| Compound | Space group | Method | Result |
|---|---|---|---|
| Hf₃GeC₂(101̄1) surface | P6₃/mmc, no. 194 | r2SCAN | surface energy σ 2.23 J/m^2 |
| Ca2Bi2(PO4)3Cl | Cm | r2SCAN | volumetric mass density 4.45 g/cc; E_hull (compound itself excluded from the hull) 38 meV/atom; cohesive energy 5.17 eV per atom |